We ran r²SCAN on ZnInGaO4 (space group R3m) and found that its electronic contribution to the dielectric constant is 4.08, its lattice contribution to the static dielectric constant is 6.51, its index of refraction is 2.02, its birefringence magnitude is 0.011, its reflectance R (hν < E_g) is 0.114 and its optical polarizability is 9.86 Å³ per formula unit. Measurements on ZnInGaO4 (phase not stated) find an electronic permittivity of 3.6.
When trechmannite AgAsS2 is calculated with r²SCAN, the electronic contribution to the dielectric constant is 7.74, the lattice contribution to the static dielectric constant is 3.77, the index of refraction is 2.78, the birefringence magnitude is 0.466, the reflectance R (hν < E_g) is 0.222 and the optical polarizability is 14.6 Å³ per formula unit. In experiments on it, the refractive index is 2.6 (trechmannite, at 671 nm, lithium light) and the size of the birefringence is 0.05 (trechmannite, at 589 nm).
We ran r²SCAN on Sr4O(SeO3)Se2 (space group No. 6) and found that its electronic contribution to the dielectric constant is 4.18, its lattice contribution to the static dielectric constant is 8.66, its index of refraction is 2.05, its birefringence magnitude is 0.067, its reflectance R (hν < E_g) is 0.118 and its optical polarizability is 29.9 Å³ per formula unit.
We ran HSE on AgAsSe3F6 (space group C2/m) and found that its electronic contribution to the dielectric constant is 3.41, its index of refraction is 1.85, its birefringence magnitude is 0.179, its reflectance R (hν < E_g) is 0.088 and its optical polarizability is 19.5 Å³ per formula unit.
We ran HSE on BaMg2V2O8 (space group No. 142) and found that its electronic contribution to the dielectric constant is 3.49, its index of refraction is 1.87, its birefringence magnitude is 0.048, its reflectance R (hν < E_g) is 0.092 and its optical polarizability is 17.6 Å³ per formula unit.
We ran HSE on Ba2Ag2SeS2 (space group No. 12) and found that its electronic contribution to the dielectric constant is 5.69, its index of refraction is 2.38, its birefringence magnitude is 0.134, its reflectance R (hν < E_g) is 0.167 and its optical polarizability is 28.5 Å³ per formula unit.
When Ba2LaCu2TaO8 (space group No. 123) is calculated with r2SCAN and HSE06, the electronic contribution to the dielectric constant is 4.78, the lattice contribution to the static dielectric constant is 32.7, the index of refraction is 2.19, the birefringence magnitude is 0.166, the reflectance R (hν < E_g) is 0.138 and the optical polarizability is 25.3 Å³ per formula unit.
We ran HSE on Ca3ReO6 (space group P21/c) and found that its electronic contribution to the dielectric constant is 4.22, its index of refraction is 2.05, its birefringence magnitude is 0.071, its reflectance R (hν < E_g) is 0.119 and its optical polarizability is 15.8 Å³ per formula unit.
We ran r2SCAN+U+rVV10 and HSE06 on CoSeO3·H2O (space group P21/c) and found that its electronic contribution to the dielectric constant is 3.14, its lattice contribution to the static dielectric constant is 3.00, its index of refraction is 1.77, its birefringence magnitude is 0.153, its reflectance R (hν < E_g) is 0.078 and its optical polarizability is 8.56 Å³ per formula unit.
When InGaSnF6 (space group No. 156) is calculated with r2SCAN and r2SCAN+rVV10 (remark: has imaginary modes), the electronic contribution to the dielectric constant is 3.16, the index of refraction is 1.78, the birefringence magnitude is 0.072, the reflectance R (hν < E_g) is 0.078, the optical polarizability is 14.0 Å³ per formula unit and the largest ω_LO among the polar modes is 561 cm-1.
We ran r²SCAN on rubidium tetratitanate (space group No. 12) and found that its electronic contribution to the dielectric constant is 4.10, its lattice contribution to the static dielectric constant is 14.5, its index of refraction is 2.03, its birefringence magnitude is 0.271, its reflectance R (hν < E_g) is 0.115 and its optical polarizability is 25.4 Å³ per formula unit.
When GeNb2O6 (space group No. 146) is calculated with HSE, the electronic contribution to the dielectric constant is 4.84, the index of refraction is 2.20, the birefringence magnitude is 0.024, the reflectance R (hν < E_g) is 0.141 and the optical polarizability is 16.5 Å³ per formula unit.